Computed values

Task: estimate the r2SCAN+rVV10 result for ZnSnSeTe [P-6m2].
Answer: calculated minimum direct energy gap 0.669 eV

Q: What does HSE06@PBE give for B1 Ga1 N1 P1 [P6̄m2] (ε_[112̄0] = +1.6%, uniaxial)?
A: The calculated minimum direct energy gap is 0.924 eV.

Q: What does HSE give for Ba1 Ga1 Ge1 H1 [P3m1]?
A: The calculated minimum direct energy gap is 0.975 eV.

Q: What does HSE06@PBE give for diamond cubic Si [Fd-3m]?
A: The calculated minimum direct energy gap is 3.278 eV.
Experiment gives Si (Fd-3m) a smallest direct gap of 3.4 eV (298 K, at Γ).